Computed values

rev-vdW-DF2 gives an ordered monolayer of the amine C18H39N (R-NH2 → RNH2*, R = octadecyl) on bare Pd(111) (3.81 molecules per nm², 1 per cell) (remark: this kind of calculation missed its lab check; r2SCAN+rVV10's magnetism here may be an artefact; such tilts were far too large) a tail-group tilt (from surface normal) of 48 degrees.

rev-vdW-DF2 gives an ordered monolayer of the sulfonic acid C6H6O3S (R-SO3H → RSO3* + H*, R = phenyl, H* on a surface anion) on unpassivated (10-10) face of wurtzite ZnO (surface density 2.98 molecules per nm², 1 in each cell) (remark: this kind of calculation missed its lab check; such tilts were far too large) a tail-group tilt (from surface normal) of 54 degrees.

rev-vdW-DF2 gives an ordered monolayer of the thiol C11H25NS (R-SH → RS* + H*, R = 11-aminoundecyl, H* on a surface anion) on clean (-111) surface of monoclinic ZrO2 (surface density 2.25 molecules per nm², 1 in each cell) (remark: this kind of calculation missed its lab check; such tilts were far too large) a tail-group tilt (from surface normal) of 67 degrees.

rev-vdW-DF2 predicts that an ordered monolayer of the phosphonic acid C11H25O4P (R-PO(OH)2 → RPO3H* + ½ H2, R = 11-hydroxyundecyl) on bare Ni(111) (4.81 molecules per nm², 1 per cell) (remark: this kind of calculation missed its lab check; such tilts were far too large) has a tail-group tilt (from surface normal) of 21 degrees.

rev-vdW-DF2 predicts that an ordered monolayer of the thiol C6H6S (R-SH → RS* + H*, R = phenyl, H* on a surface anion) on clean AlN(10-10) surface (surface density 3.24 molecules per nm², 1 in each cell) (remark: this kind of calculation missed its lab check; such tilts were far too large) has a tail-group tilt (from surface normal) of 51 degrees.

rev-vdW-DF2 predicts that an ordered monolayer of the phosphonic acid C6H7O3P (R-PO(OH)2 → RPO3H* + ½ H2, R = phenyl) on bare WC(0001), ending in W (3.42 molecules per nm², 1 per cell) (remark: this kind of calculation missed its lab check; such tilts were far too large) has a tail-group tilt (from surface normal) of 1 degrees.

rev-vdW-DF2 gives an ordered monolayer of the carboxylic acid C9H18O2 (R-COOH → RCOO* + ½ H2, R = octyl) on bare Al(111) substrate (surface density 4.84 molecules per nm², 1 in each cell) (remark: this kind of calculation missed its lab check; such tilts were far too large) a tail-group tilt (from surface normal) of 35 degrees.

rev-vdW-DF2 predicts that an ordered monolayer of the carboxylic acid C9H18O2 (R-COOH → RCOO* + H*, R = octyl, H* on a surface anion) on bare tetragonal SrTiO3(001), SrO-ended (3.3 molecules per nm², 1 per cell) (remark: this kind of calculation missed its lab check; such tilts were far too large) has a tail-group tilt (from surface normal) of 55 degrees.

rev-vdW-DF2 gives an ordered monolayer of the phosphonic acid C10H6F17O3P (R-PO(OH)2 → RPO3* + H2, R = 1H,1H,2H,2H-perfluorodecyl) on bare Ag(111) substrate (surface density 3.47 molecules per nm², 1 in each cell) (remark: this kind of calculation missed its lab check; such tilts were far too large) a tail-group tilt (from surface normal) of 25 degrees.

rev-vdW-DF2 predicts that an ordered monolayer of the alcohol C12H26O (R-OH → RO* + H*, R = dodecyl, H* on a surface anion) on adsorbate-free rutile-type TiO2(110) (surface density 2.61 molecules per nm², 1 in each cell) (remark: this kind of calculation missed its lab check; sensitive to the slab's thickness; such tilts were far too large) has a tail-group tilt (from surface normal) of 63 degrees.

rev-vdW-DF2 predicts that an ordered monolayer of the phosphonic acid C10H6F17O3P (R-PO(OH)2 → RPO3* + H2, R = 1H,1H,2H,2H-perfluorodecyl) on bare Au(111) substrate (surface density 3.43 molecules per nm², 1 in each cell) (remark: this kind of calculation missed its lab check; such tilts were far too large; without the herringbone reconstruction) has a tail-group tilt (from surface normal) of 31 degrees.

rev-vdW-DF2 gives an ordered monolayer of the carboxylic acid C5H10O2 (R-COOH → RCOO* + ½ H2, R = butyl) on bare β-Mo2N(001) (5.54 molecules per nm², 1 per cell) (remark: this kind of calculation missed its lab check; r2SCAN+rVV10's magnetism here may be an artefact; such tilts were far too large) a tail-group tilt (from surface normal) of 28 degrees.

rev-vdW-DF2 gives an ordered monolayer of the alkyne C20H38 (R-C≡CH → RCC* + ½ H2, R = octadecyl) on bare Pt(111) substrate (surface density 5 molecules per nm², 1 in each cell) (remark: this kind of calculation missed its lab check; such tilts were far too large) a tail-group tilt (from surface normal) of 35 degrees.

rev-vdW-DF2 gives an ordered monolayer of the phosphonic acid C18H39O3P (R-PO(OH)2 → RPO3H* + ½ H2, R = octadecyl) on bare Ir(111) (3.93 molecules per nm², 1 per cell) (remark: this kind of calculation missed its lab check; such tilts were far too large) a tail-group tilt (from surface normal) of 47 degrees.

rev-vdW-DF2 predicts that an ordered monolayer of the phosphonic acid C12H24F3O3P (R-PO(OH)2 → RPO3H* + ½ H2, R = 12,12,12-trifluorododecyl) on bare NiAl(110) (4.33 molecules per nm², 1 per cell) (remark: this kind of calculation missed its lab check; such tilts were far too large) has a tail-group tilt (from surface normal) of 37 degrees.

rev-vdW-DF2 predicts that an ordered monolayer of the phosphonic acid C8H19O3P (R-PO(OH)2 → RPO3H* + H*, R = octyl, H* on a surface anion) on clean RuO2(110) surface (surface density 2.55 molecules per nm², 1 in each cell) (remark: this kind of calculation missed its lab check; r2SCAN+rVV10's magnetism here may be an artefact; such tilts were far too large; without spin, though the layer may be magnetic) has a tail-group tilt (from surface normal) of 65 degrees.